Crystal & Space group & System & Theory & Average DOS within approximately ±0.4 eV of the Fermi level [states/eV per atom] \\
\hline
tetragonal V5W11 & P4/mmm & neutral vanadium vacancy (Vac_{V}) (site 1 of 3), 32-atom cell & r2SCAN meta-GGA & 0.589 \\
tetragonal Nb2PtNi & P4/mmm & Al substitutional on Ni (AlNi), 1 in 8 & optPBE-vdW & 0.733 \\